First-principles data

Formula, Case, Theory, Remark, Excess specific resistance relative to the clean boundary [fΩ m²], RA [fΩ m²], 1 − T̄ (T̄ = mean electron transmission probability) [%], Landauer–Büttiker conductance per unit area [×10¹⁵ S/m²]
B at the Σ7 (321)[-111] symmetric tilt grain boundary in bcc Mo, "interstitial, 5.38 solute atoms per nm²", PBEsol + Landauer transport, the same calculation in r2SCAN missed its lab check on pure metals' clean boundaries; the solute changed the boundary's structure; may not be converged, 0.083, 0.822, 50.3, 0.6121